orthorhombic BaBi4Ti4O15 (Cmc21): theory against experiment

Band gap
- calculated, HSE06: 4.11 eV
- calculated, r²SCAN: 3.05 eV
- calculated, r2SCAN+U: 3.12 eV
- measured: 3.2 eV (optical gap, orthorhombic Aurivillius, direct, UV-vis absorption)